Simulation summary

At the binary-encounter-Bethe (BEB) theory on Hartree-Fock orbitals with an ωB97M-V threshold level, gaseous TiCl2(NH2) (name: amidodichlorotitanium) (remark: not checked against measurements; Hartree-Fock's electronic state may differ from DFT's) shows a total electron impact ionisation cross-section at 10 eV of 0.131 Å², a total electron impact ionisation cross-section at 12 eV of 0.310 Å², a total electron impact ionisation cross-section at 15 eV of 1.66 Å², a total electron impact ionisation cross-section at 20 eV of 4.55 Å², a total electron impact ionisation cross-section at 30 eV of 8.28 Å² and a total electron impact ionisation cross-section at 50 eV of 11.3 Å².
At the rev-vdW-DF2//r2SCAN+rVV10 level, a full inhibitor layer of benzoic acid (bound by PhCOOH + OH* → C7H5O2* + H2O) on amorphous SiO2 with 4.1 OH per nm² (1.45 nm² cell, 3.4 molecules per nm²) (remark: r2SCAN+rVV10 missed its lab check on layers' densities and losses; one patch of a glass that a learned potential made; the slab has a lower form) shows a mean ΔE_rxn per molecule of -0.01 eV and a reaction energy for refilling the vacancy left by the most weakly bound molecule of 0.12 eV.
According to LAK + defect scattering theory, a substitutional Ar atom in Mo in Im-3m, cubic has a residual resistivity per atomic percent in the dilute limit of 10.4 μΩ cm per at.%.
According to r2SCAN ΔSCF on r2SCAN+rVV10 geometries, a surface In atom (bonded to 4 O, and to F of the adsorbate; 1.0 Å below the adsorbate-free surface's top heavy atom) beside intact adsorbed XeF2 on bare a-InGaZnO4 (surface coverage 0.86 nm⁻²) (remark: its lab check passed, but had no case like this; one small patch, and a learned potential made the glass; at best metastable, as a reacted form is lower) has a binding energy offset of the indium 3d5/2 photoemission peak from the substrate's own peak of -0.26 eV, an initial-state contribution to the substrate-referenced indium 3d5/2 binding-energy shift of -0.41 eV and a final-state term of ΔEB(In 3d5/2) relative to the substrate peak of 0.15 eV.
At the optB88-vdW//rev-vdW-DF2 level, the reaction cyclo[CH2CH2CH2CH2CH]* → cyclo[CH2CH2CH2CHCH]* + H* on Al/Rh-terminated RhAl(110) (remark: the same calculation in rev-vdW-DF2 missed its lab check) shows an activation energy from the adsorbed reactant of 0.46 eV.
At the r2SCAN+rVV10//rev-vdW-DF2 level, CHNH(a) → CNH(a) + H(a) on the Ru(0001) facet (remark: not checked against measurements) shows a reaction energy for separately adsorbed reactants and products of -0.03 eV.
At the one-shot HSE06 on r2SCAN+rVV10 orbitals and geometries level, a free-standing (111) slab of polar orthorhombic (Pca21) HfO2 with 3 cation layers (polar axis [001], positive face: F⁻ added, negative face: O → F, 1 each per 45 Å²) (remark: not checked against measurements) shows a surface energy γ (mean of both faces, relative to the crystal and free HF and H2O at 0 K) of 0.79 J/m2, a relative energy ΔE with the bulk m-phase (P21/c) and isolated HF and H2O at 0 K as reference states of 442.3 meV per cation, a parent-crystal ΔE vs. bulk monoclinic (P21/c) of 71.9 meV per cation, an E(modified film + released H2O) − E(bare film + consumed HF), per pair of charges added to the faces of -2.786 eV and an IE shift vs. bare film (from bulk Ev, avg. of both faces) of 0.23 eV.
At the ωB97M-V//r2SCAN+rVV10 level, the reaction C10H23OSi* + H* → C10H24OSi at a full inhibitor layer of (dimethylamino)dimethyl(octyl)silane (bound by SiMe2(nOct)(NMe2) + H* → SiC10H23* + C2H7N; 2.7 per nm²) on a-Al2O3 with an OH site density of 7.2 sites/nm² (1.11 nm² surface unit cell) (remark: r2SCAN+rVV10 missed its lab check on layers' densities and losses; crowded by its periodic images; one patch of a glass that a learned potential made; the slab has a lower form) shows an activation barrier of 0.48 eV.
At the DD-RSH-CAM level, Ce on Ti's site in rutile TiO2 in P42/mnm (remark: not checked against measurements) shows an upper limit of the stable charge-state range of 2 e and a lower limit of the stable charge states of 0.00 e.